Simulation summary

SrYAu2Zn2 (#164) by r2SCAN meta-GGA → elastic stiffness C11 116 GPa, elastic stiffness C12 71.4 GPa, elastic stiffness C13 42.5 GPa, elastic stiffness C33 73.9 GPa, elastic stiffness C44 14.5 GPa, elastic stiffness C14 2.1 GPa
La2Pd12Si7 (#147) by r2SCAN meta-GGA → elastic stiffness C15 -0.6 GPa
SrCuPS4 (I-4) by r2SCAN+rVV10 → elastic stiffness C16 -4.0 GPa
Ta2NbPt3 (#51) by r2SCAN meta-GGA → elastic stiffness C44 91.6 GPa, elastic stiffness C55 134 GPa, elastic stiffness C66 94.2 GPa
IrAlSi (Pmn21) by r2SCAN meta-GGA → elastic stiffness C44 96.1 GPa, elastic stiffness C55 120 GPa, elastic stiffness C66 68.7 GPa
Hf2ZrRu3 (#123) by r2SCAN meta-GGA → elastic stiffness C11 392 GPa, elastic stiffness C12 109 GPa, elastic stiffness C13 109 GPa, elastic stiffness C33 393 GPa, elastic stiffness C44 81.0 GPa, elastic stiffness C66 81.8 GPa
C12H12BN8O4PbRe (#2) by r2SCAN+rVV10 → elastic stiffness C44 6.9 GPa, elastic stiffness C55 10.2 GPa, elastic stiffness C66 7.4 GPa, elastic stiffness C14 -4.1 GPa, elastic stiffness C15 3.9 GPa, elastic stiffness C16 -2.7 GPa
Sr2Pt3 (#71) by r2SCAN meta-GGA → elastic stiffness C44 26.3 GPa, elastic stiffness C55 16.7 GPa, elastic stiffness C66 53.3 GPa
Ba8Pd3Au (R-3m) by r2SCAN+rVV10 → elastic stiffness C11 28.9 GPa, elastic stiffness C12 11.7 GPa, elastic stiffness C13 9.0 GPa, elastic stiffness C33 14.7 GPa, elastic stiffness C44 5.5 GPa, elastic stiffness C14 1.4 GPa
Ag2MnP2S6 (#15) by r2SCAN+rVV10 → elastic stiffness C11 115 GPa, elastic stiffness C12 53.3 GPa, elastic stiffness C13 14.9 GPa, elastic stiffness C22 119 GPa, elastic stiffness C23 14.7 GPa, elastic stiffness C33 44.0 GPa
Zr6NiGe2 (#189) by r2SCAN meta-GGA → elastic stiffness C11 212 GPa, elastic stiffness C12 79.0 GPa, elastic stiffness C13 91.2 GPa, elastic stiffness C33 173 GPa, elastic stiffness C44 70.7 GPa
RuPtGaAl (#47) by r2SCAN meta-GGA → elastic stiffness C44 128 GPa, elastic stiffness C55 97.4 GPa, elastic stiffness C66 113 GPa
CsN3S2O4 (#14) by r2SCAN meta-GGA → elastic stiffness C46 0.7 GPa
Sc4CSeS2 (#10) by r2SCAN meta-GGA → elastic stiffness C11 201 GPa, elastic stiffness C12 50.5 GPa, elastic stiffness C13 63.6 GPa, elastic stiffness C22 222 GPa, elastic stiffness C23 64.7 GPa, elastic stiffness C33 201 GPa
Ni4Ag2Si7 (C2/m) by r2SCAN meta-GGA → elastic stiffness C11 238 GPa, elastic stiffness C12 82.5 GPa, elastic stiffness C13 101 GPa, elastic stiffness C22 302 GPa, elastic stiffness C23 103 GPa, elastic stiffness C33 278 GPa
Hg2Ge2AsP3 (#5) by r2SCAN meta-GGA → elastic stiffness C46 -0.4 GPa